Calculated properties

According to ωB97M-V//r2SCAN+rVV10, the reaction Ga* + 3 Htfac(g) → Ga vacancy holding 3 H + Ga(tfac)3(g) (tfac = trifluoroacetylacetonate) at a top Ga atom (originally bonded to 3 O) on clean β-Ga₂O₃(010) (A = 1.37 nm² per surface cell) (remark: r2SCAN+rVV10 missed its lab check on which materials etch; the surface is metastable, as it has a lower form) has an energy change of the overall reaction per etched atom of -4.22 eV.

According to RPBE//rev-vdW-DF2, BHF_ads on rhodium (111) (remark: the same calculation in rev-vdW-DF2 missed its lab check; some starts fell apart, so it may be short-lived) has an E_form (ref. BH₃(g), HF(g), H₂(g)) of -1.69 eV.

At the r2SCAN meta-GGA level, an O atom (bonded to 3 In and 1 Zn; 3.17 Å from the defect) at an O vacancy holding one H (charge +1; as H on metal; the missing O was bonded to 3 In and 1 Zn; nearest metals In at 1.9 Å, In at 2.5 Å, In at 2.5 Å, Zn at 2.6 Å and In at 3.3 Å) in amorphous indium gallium zinc oxide with an atomic ratio of In:Ga:Zn = 5:1:3 (remark: not checked against measurements; a learned potential made the glass; includes a lasting rearrangement of the glass; without the cell's charged background, about 0.2 eV higher per unit of positive charge; with the core hole its sign may differ) shows an O 1s XPS binding energy shift (initial-state approximation) referenced to the mean of all O sites in the defect-free film of 0.29 eV and a defect-induced initial-state shift in the O 1s binding energy of the same atom of -0.12 eV.

At the HSE06+D3(BJ)//r2SCAN+rVV10 level, a single Rh adatom on clean GaN(10-10) (remark: the same calculation in r2SCAN+rVV10 missed its lab check on metal adatoms) shows an adsorption energy relative to the free atom (negative = bound) of -2.839 eV.

At the r2SCAN on PBEsol geometries level, site-exchange disorder in Al3 Li1 (#221) (degree of long-range order η = 0.00, 1 for perfect order, 0 for a random alloy) shows a N(EF) of 0.34 states/(eV atom) and an energy per atom relative to the perfect crystal of 0.043 eV atom⁻¹.

At the r2SCAN + Landauer transport level, Cu at the (10-11)[1-210] symmetric tilt grain boundary in hcp Ru (substituting for Ru, 1.52 solute atoms per nm²) (remark: this method missed its lab check on pure metals' clean boundaries; may not be converged) shows a solute-induced increase in specific grain boundary resistance of 0.137 fΩ m², an area-specific resistance of 0.421 fΩ m², a mean electron reflectivity of 40.6 % and a ballistic Landauer conductance per unit area of 0.9647 ×10¹⁵ S/m².

According to transition-state theory on rev-vdW-DF2//r2SCAN+rVV10, tricarbonyl(trimethylenemethane)ruthenium adsorbed on a full inhibitor layer of trimethoxy(propyl)silane (bound by Si(nPr)(OMe)3 + H* → SiC5H13O2* + CH4O; 2.3 per nm²), less one molecule per cell, on m-ZrO₂(-111) hydroxylated with 4.5 bridging OH nm⁻² (surface cell area 1.33 nm², p = 10 Pa) (remark: not checked against measurements; with estimated vibrations) has a log10 of the fractional coverage of physisorbed or chemisorbed intact molecules in equilibrium with the gas at 250 °C, not counting reactions of -4.7.

According to optB88-vdW//rev-vdW-DF2, the reaction Ni(Cp)* → Ni* + (Cp)* on Al/Ni-terminated NiAl(110) (remark: the same calculation in rev-vdW-DF2 missed its lab check) has an activation energy from the adsorbed reactant of 1.74 eV.

At the DFT (PBEsol) level, layered hexagonal (held flat) GaN with Ca on 8.33% of the cation sites and Si on 8.33% of the cation sites (stress-free, one quasi-random Ga40Ca4Si4N48 cell) (remark: not checked against measurements) shows an energy above the wurtzite phase of 397.4 meV per formula unit.

According to r2SCAN+rVV10, hydroxylated monoclinic HfO₂ (-111) slab, 2.3 terminal OH and 2.3 bridging OH per nm², 4.6 OH per nm² replaced by Br (A = 1.31 nm² per surface cell) has a change in the vacuum level from the unmodified surface, with potentials aligned deep in the slab of 1.14 eV.

At the transition-state theory on rev-vdW-DF2//r2SCAN+rVV10 level, the reaction O-[C6H15Si]* + Ru(EtCp)2 → O-Ru(EtCp)* + [C6H15Si]EtCp (Ru(EtCp)2 = bis(ethylcyclopentadienyl)ruthenium) at a full inhibitor layer of butyl(dimethylamino)dimethylsilane (bound by SiMe2(nBu)(NMe2) + H* → SiC6H15* + C2H7N; 2.1 per nm²) on amorphous SiO2 with 4.1 OH per nm² (1.45 nm² cell, gas at 10 Pa) (remark: not checked against measurements; from a constrained structure, not a true saddle; one patch of a glass that a learned potential made; the slab has a lower form; with estimated vibrations) shows a lg(k/s⁻¹) for the reaction starting from the adsorbed state, 250 °C of -30.3.

At the r2SCAN+rVV10 with HSE06 band edges level, a Cr interstitial (Crᵢ) in 2H-tungsten diselenide (#194) (remark: a lower state may be missing; a further charge may be stable; a charge may not be stable) shows a highest stable charge state of 2 e.

At the r2SCAN meta-GGA level, the tetragonal (P42/nmc) phase of HfO₂ doped with Sc on 6.25% of cation sites, with 1.56% of the O sites vacant for charge compensation (coherent with the (111) plane of the polar phase at -1% biaxial strain, in its own most stable orientation, one SQS supercell (Hf₃₀Sc₂O₆₃)) (remark: not checked against measurements; the tetragonal cell is distorted, and is tetragonal only on average) shows a mean electronic dielectric constant of 4.68.

At the r2SCAN meta-GGA level, an In atom (bonded to 6 O at 2.10 to 2.22 Å) in amorphous In-Ga-Zn oxide (In:Ga:Zn = 10:1:1) (defect-free, quenched sample 4) (remark: such values missed their lab check, which had only other elements; a learned potential made the glass) shows a C_Q(¹¹⁵In) of 146 MHz and a quadrupolar asymmetry of 0.80.

According to r2SCAN meta-GGA, C14 LaOs₂ has a unit-cell edge length a of 5.340 Å and a cell length c of 9.318 Å. As measured, LaOs2 (P63/mmc) has a = 5.419, c = 9.083 Å (MgZn2 type (C14)).

According to PBE0-D3(BJ)//ωB97X-D3(BJ), the gas-phase dissociative ionization e⁻ + InH2Cl → InH2⁺ + Cl + 2 e⁻ (remark: not checked against measurements) has a 0 K thermochemical threshold energy of 10.85 eV.